First-principles data

According to r2SCAN, a Zn atom (bonded to 4 O; 3.29 Å from the defect) at an O vacancy holding one H (charge +1; as H on metal; the missing O was bonded to 1 In and 2 Ga; nearest metals Ga at 1.8 Å, Ga at 1.8 Å, In at 2.2 Å, Zn at 3.4 Å and In at 3.4 Å) in amorphous InGaZnO4 of low density (5.53 g/cm³) (remark: not checked against measurements; a learned potential made the glass; without the cell's charged background, about 0.2 eV higher per unit of positive charge; with the core hole its sign may differ) has an initial-state ΔBE(Zn 1s) vs. the Zn mean in the defect-free film of 0.01 eV and an initial-state Zn 1s core-level shift (CLS) from the same atom's binding energy in the pristine structure of 0.04 eV.